Calculated properties

Mo₂Nb₂Ta₂C₃ (#12), +3% (001) biaxial strain, out-of-plane dimension fixed
functional: MACE-MPA-0 (machine-learned potential)
energy relative to the unstrained cell: 38.52 meV/atom
mean in-plane stress, positive in tension: 13.86 GPa

KCsHCl (#99), +2.4% [001] uniaxial strain
functional: SevenNet-l3i5 (machine-learned potential)
energy relative to the unstrained cell: 0.975 meV/atom
uniaxial stress, positive in tension: 0.340 GPa

MoSSe (P-6m2), +2% biaxial strain in the (0001) plane
functional: DFT (LDA)
energy relative to the unstrained cell: 10.97 meV/atom
mean in-plane stress, positive in tension: 4.973 GPa

ZrTiCl8 (P2), +1% biaxial strain in the (001) plane
functional: PBE+D3(BJ)
energy relative to the unstrained cell: 0.273 meV/atom
mean in-plane stress, positive in tension: 0.353 GPa

CdPbSeTe (#160), biaxial ε_∥ = -1.2%, (10-10) plane
functional: PET-OMat-S (machine-learned potential)
energy relative to the unstrained cell: 1.762 meV/atom
mean in-plane stress, positive in tension: -0.814 GPa

TaNbCN (P3m1), -2.4% biaxial strain in the (10-10) plane
functional: PET-MAD-S 1.6 (machine-learned potential)
energy relative to the unstrained cell: 12.93 meV/atom
mean in-plane stress, positive in tension: -6.061 GPa

Ba2ZrSnO6 (Fm-3m), -1.5% uniaxial strain along [111]
functional: PET-OMAD-S (machine-learned potential)
energy relative to the unstrained cell: 2.219 meV/atom
uniaxial stress, positive in tension: -3.348 GPa

NiCoFe₂ (#123), biaxial ε_∥ = +1%, (001) plane
functional: EAM (force field)
energy relative to the unstrained cell: 0.594 meV/atom
mean in-plane stress, positive in tension: 0.855 GPa

SrCaZrTiO6 (I-4), +1% uniaxial strain along [100]
functional: DFT (LDA)
energy relative to the unstrained cell: 0.826 meV/atom
uniaxial stress, positive in tension: 2.177 GPa

beta-cristobalite SiO₂ (#122), +1% (001) biaxial strain, out-of-plane dimension fixed
functional: BKS (force field)
remark: doubtful
energy relative to the unstrained cell: 3.728 meV/atom
mean in-plane stress, positive in tension: 3.478 GPa

Ca2TiSiO6 (Fm-3m), +4.5% biaxial strain in the (001) plane, other dimensions held
functional: PET-OMat-S (machine-learned potential)
energy relative to the unstrained cell: 52.45 meV/atom
mean in-plane stress, positive in tension: 15.85 GPa

MoTi₃CN (#44), +3% [010] uniaxial strain, lateral dimensions fixed
functional: CHGNet 0.3.0 (machine-learned potential)
energy relative to the unstrained cell: 10.54 meV/atom
uniaxial stress, positive in tension: 8.411 GPa

InTlAsBr (#69), biaxial ε_∥ = +2%, (100) plane
functional: DFT-PBE
remark: doubtful: it includes the strain energy of another functional's geometry
energy relative to the unstrained cell: -8.975 meV/atom

ordered Sc₀.₅In₀.₅N (#166), biaxial ε_∥ = +1.6%, (0001) plane
functional: PW91
energy relative to the unstrained cell: 7.865 meV/atom
mean in-plane stress, positive in tension: 6.175 GPa

CdZnS2 (P3m1), +4.5% biaxial strain in the (0001) plane
functional: Stillinger-Weber (force field)
energy relative to the unstrained cell: 40.83 meV/atom
mean in-plane stress, positive in tension: 6.266 GPa

GaCuS₂ (#156), biaxial ε_∥ = -1%, (0001) plane
functional: PET-OMat-S (machine-learned potential)
energy relative to the unstrained cell: 1.734 meV/atom
mean in-plane stress, positive in tension: -1.442 GPa

2H-SiC (#186), +3.38% [0001]/[1-100] shear strain
functional: PET-OMAD-S (machine-learned potential)
energy relative to the unstrained cell: 5.797 meV/atom
shear stress: 5.209 GPa

Be12Ti (I4/mmm), +1.5% biaxial strain in the (100) plane
functional: DFT-PBE
remark: doubtful
energy relative to the unstrained cell: 3.928 meV/atom

SnIn₂La (#123), +1.5% (110) biaxial strain, out-of-plane dimension fixed
functional: MACE-MPA-0 (machine-learned potential)
energy relative to the unstrained cell: 4.125 meV/atom
mean in-plane stress, positive in tension: 1.537 GPa

rhombohedral Sb (R-3m), +1.5% biaxial strain in the (0001) plane
functional: DFT (LDA)
energy relative to the unstrained cell: 3.691 meV/atom
mean in-plane stress, positive in tension: 1.524 GPa

ordered Sn₀.₀₆₂₅Si₀.₂₅Ge₀.₆₈₇₅ (#6), biaxial ε_∥ = +2%, (010) plane
functional: DFT-PBE
energy relative to the unstrained cell: 8.459 meV/atom
mean in-plane stress, positive in tension: 2.710 GPa

ZnMgSiO₄ (#12), -1% [010] uniaxial strain
functional: CHGNet 0.3.0 (machine-learned potential)
energy relative to the unstrained cell: 0.044 meV/atom
uniaxial stress, positive in tension: -0.058 GPa

BaTe₃ (#113), +1.2% [100] uniaxial strain
functional: PET-OMat-S (machine-learned potential)
energy relative to the unstrained cell: 0.293 meV/atom
uniaxial stress, positive in tension: 0.245 GPa

hexagonal CdTe, biaxial ε_∥ = +2%, (11-20) plane
functional: SevenNet-l3i5+D3(BJ) (machine-learned potential)
energy relative to the unstrained cell: 4.518 meV/atom
mean in-plane stress, positive in tension: 1.059 GPa